DFT results

HfC (100) on a RbF (100) substrate was studied in r2SCAN+rVV10 (remark: this method failed a lab check: work of separation), where its ideal work of separation (W_sep) equals 0.421 J/m². R-3m KNdS2(10-14) on Fd-3m Ge(110) was studied in r2SCAN+rVV10 with HSE06 band edges (remark: 4f levels left out), where its Ev(KNdS2) - Ev(Ge) equals -2.29 eV and its Ec(KNdS2) - Ec(Ge) equals 0.110 eV. TaIr3 (100) on a Cu (100) substrate was studied in r2SCAN+rVV10, where its ideal work of separation (W_sep) equals 4.21 J/m², its smallest cross-interface atomic separation equals 2.43 Å and its CPD equals 0.428 eV. KHoS2 (10-14) on a GaAs (110) substrate was studied in r2SCAN+rVV10, where its ideal work of separation (W_sep) equals 0.540 J/m², its smallest cross-interface atomic separation equals 2.43 Å and its interface dipole (ID) equals -1.31 eV. Within r2SCAN+rVV10 with HSE06 band edges, CdCN2 (01-12) on top of WO3 (001) is found to have an Ev(CdCN2) - Ev(WO3) of 1.77 eV and an Ec(CdCN2) - Ec(WO3) of 3.70 eV. Y on an InGaP2 (001) substrate was studied in r2SCAN with HSE06 band edges (remark: this method failed a lab check: a barrier's change between two contacts on one III–V crystal; this method failed a lab check: a barrier's change between two nitrides or other such compounds on Si or Ge), where its Schottky barrier to the conduction band equals 0.150 eV and its Schottky barrier to the valence band equals 1.58 eV. the Sr-ended SrHfO3 (010)/Zr (0001) interface was studied in r2SCAN+rVV10 with HSE06 band edges, where its Schottky barrier to the conduction band equals 1.18 eV. Within r2SCAN+rVV10 with HSE06 band edges, FeF2 (110) on top of HgCdO2 (100) is found to have an Ev(FeF2) - Ev(HgCdO2) of 0.385 eV and an Ec(FeF2) - Ec(HgCdO2) of 2.24 eV. Within r2SCAN+rVV10 with HSE06 band edges, LiRhO2 (10-14) on top of Ge (110) is found to have an Ev(LiRhO2) - Ev(Ge) of -1.26 eV and an Ec(LiRhO2) - Ec(Ge) of 1.45 eV. WC (10-10) on an Ag (100) substrate was studied in r2SCAN+rVV10, where its ideal work of separation (W_sep) equals 2.61 J/m², its smallest cross-interface atomic separation equals 2.44 Å and its CPD equals 1.14 eV. Ge (111) on a SnS (100) substrate was studied in r2SCAN+rVV10, where its ideal work of separation (W_sep) equals 0.660 J/m², its smallest cross-interface atomic separation equals 2.29 Å and its interface dipole (ID) equals 0.425 eV. Within r2SCAN+rVV10, P4/n SrBr2(001) on F-43m ZnS(100) is found to have an ideal work of separation (W_sep) of 0.860 J/m², a smallest cross-interface atomic separation of 2.48 Å and an interface dipole (ID) of -1.77 eV. Within r2SCAN+rVV10, Pm-3m NiAl(111) on I4/mmm Ba2ZnN2(110), fit 4 is found to have a smallest cross-interface atomic separation of 1.87 Å and an interface dipole (ID) of 2.09 eV. Gd3Si5 on Ge(110) was studied in r2SCAN, where its interface energy per unit area equals 0.146 J/m². Within r2SCAN+rVV10, Zr (10-11) on a Zr3O (11-23) substrate, lattice match 2 is found to have an ideal work of separation (W_sep) of 3.97 J/m², a smallest cross-interface atomic separation of 2.26 Å and a CPD of 0.113 eV. Within r2SCAN with HSE06 band edges, Be on a CdS (0001) substrate (remark: this method failed a lab check: a barrier's change between two contacts on one III–V crystal; this method failed a lab check: a barrier's change between two nitrides or other such compounds on Si or Ge) is found to have a Schottky barrier to the conduction band of -0.223 eV and a Schottky barrier to the valence band of 2.39 eV.